Calculated properties

* aluminum [Fm-3m], cleavage fracture on a (111) plane decorated with P_Al substitutional defects, 1 P per 4 primitive in-plane unit cells (planar density 3.63 × 10¹⁴ cm⁻²), electrically neutral cell, fracture plane between layers initially 2.30 Å apart: r²SCAN+rVV10 on r²SCAN geometries (remark: not checked against measurements) relaxed cleavage energy (sum over both faces) 1.712 J/m2